Task: estimate the PET-OMat-S (machine-learned potential) result for SnGe$_{2}$SeTe$_{2}$ (space group P3m1).
Answer: volume 29 Å³ per atom

Task: estimate the revPBE result for InAl5P6 (space group Cm) (remark: doubtful).
Answer: mean electron effective mass 0.36 electron masses

Q: What does DFT-LDA give for BaNi$_{2}$PbSi (barium nickel lead silicide) (space group I4mm) (constrained to the BaNi$_{2}$GeSi lattice)?
A: The density of states within about 0.2 eV of the Fermi level is 0.711 states/eV per atom.

Task: estimate the DFT (PBE) result for cubic potassium niobate (+3% (001) biaxial strain, out-of-plane dimension fixed).
Answer: mean distance to the nearest neighbour 2.212 Å, shortest distance from O to its first shell of neighbours 2.013 Å and longest distance from O to its first shell of neighbours 2.073 Å

Task: estimate the optB88-vdW result for tantala (space group C2/m).
Answer: mean electron effective mass 0.46 electron masses

Task: estimate the DFT-LDA result for ordered In$_{0.5}$Al$_{0.5}$P$_{0.5}$As$_{0.5}$ (space group R3m) (-1.5% (0001) biaxial strain).
Answer: hole mass (harmonic mean over directions) 0.141 m_e, energy relative to the unstrained cell 5.076 meV/atom and mean in-plane stress, positive in tension -2.349 GPa

Task: estimate the DFT (PBE) result for K2ScTa2O8 (space group P4/mmm).
Answer: density 4.832 g/cm³, mean distance to the nearest neighbour 2.252 Å, lattice constant a 3.816 Å, lattice constant c 14.47 Å and mean distance from the K site to its 8 nearest neighbours 3.146 Å

Q: What does r2SCAN meta-GGA give for intermetallic BaBi$_{2}$ (space group Cmcm)?
A: The density of states within about 0.2 eV of the Fermi level is 0.302 states/eV per atom.

Task: estimate the WC result for ordered Cd$_{0.5}$Zn$_{0.5}$S (space group P3m1) (+2% (0001) biaxial strain).
Answer: volume 22 Å³ per atom

Q: What does mBJ give for SiGe$_{2}$N$_{4}$ (space group R3m)?
A: The calculated band gap is 3.2 eV.

Q: What does GW (G₀W₀@PBE) give for PbSiCl6 (space group P312) (+2.25% shear strain between [11-20] and [0001])?
A: The calculated band gap is 5.6 eV.

Q: What does r2SCAN meta-GGA give for CuPt-ordered In2AsSb (space group R3m) (remark: doubtful)?
A: The density of states within about 0.2 eV of the Fermi level is 0.016 states/eV per atom.

Q: What does DFT (PBE) give for In2PAs (space group P3m1)?
A: The volume is 28 Å³ per atom.

Q: What does DFT (PBE) give for ordered Al$_{2}$P$_{0.5}$Sb$_{0.5}$Bi (space group P3m1)?
A: The density of states within about 0.2 eV of the Fermi level is 0.052 states/eV per atom, the shear modulus (Hill average) is 25.22 GPa, the Young's modulus (Hill average) is 64.36 GPa, the elastic constant C11 is 82.65 GPa, the elastic constant C12 is 34.53 GPa and the elastic constant C13 is 23.55 GPa.

Q: What does DFT (PBE) give for GeWO$_{5}$ (space group Amm2)?
A: The density of states within about 0.2 eV of the Fermi level is 0.120 states/eV per atom.

Q: What does optB88-vdW give for ordered SrHf$_{0.5}$Ti$_{0.5}$O$_{3}$ (space group P4/mmm) (remark: doubtful)?
A: The hole mass (harmonic mean over directions) is 1.232 m_e.